Q: What does SOGGA give for Y4HfTiIr2Si4 (I-42m) (remark: doubtful: it includes the strain energy of another functional's geometry)?
A: The E_mix (ref. Y2TiIrSi2 and Y2HfIrSi2, both P-4m2) is 7.927 meV per atom.